Computed values

Crystal	Space group	Method	Result
Sr3NiIr2O9	P-3m1, No. 164	r²SCAN+U	Vzz at the Ir nucleus -1.97 ×10²¹ V/m²; asymmetry parameter of the electric field gradient at Ir 0.00
Ti5IrPt4	P4/mmm	r²SCAN	Vzz at the Ir nucleus 11.9 ×10²¹ V/m²; asymmetry parameter of the electric field gradient at Ir 0.00; Ir quadrupolar coupling magnitude 234 MHz; Ir NQR frequency ν_NQR (highest line) 117 MHz
TiAuSn	P63mc, No. 186	r²SCAN	Vzz at the Au nucleus 6.01 ×10²¹ V/m²; asymmetry parameter of the electric field gradient at Au 0.25
HgB2F6	C2/c	r²SCAN+rVV10	Vzz at the Hg nucleus 6.39 ×10²¹ V/m²; asymmetry parameter of the electric field gradient at Hg 0.03; Hg quadrupolar coupling magnitude 59.8 MHz; Hg NQR frequency ν_NQR (highest line) 29.9 MHz; Vzz at the B nucleus 2.68 ×10²¹ V/m²
La8RhIr4	R-3m, No. 166	r²SCAN	Vzz at the Rh nucleus -0.70 ×10²¹ V/m²
LaY2Au2	P4/mbm	r²SCAN	Vzz at the Au nucleus -22.1 ×10²¹ V/m²; asymmetry parameter of the electric field gradient at Au 0.33; Au quadrupolar coupling magnitude 292 MHz; Au NQR frequency ν_NQR (highest line) 149 MHz
Pt3Cu4Au	I4/mmm, No. 139	r²SCAN	Vzz at the Au nucleus 14.3 ×10²¹ V/m²; asymmetry parameter of the electric field gradient at Au 0.00; Au quadrupolar coupling magnitude 190 MHz; Au NQR frequency ν_NQR (highest line) 94.8 MHz
Mn2IrGe	P4/mmm	r²SCAN	Vzz at the Ir nucleus -26.9 ×10²¹ V/m²; asymmetry parameter of the electric field gradient at Ir 0.34